Simulation summary

formula & system & functional & calculated smallest direct gap [eV] \\
\hline
CdI2-type nickel dioxide & +1.5% [0001] uniaxial strain & HSE06+D3 & 2.913 \\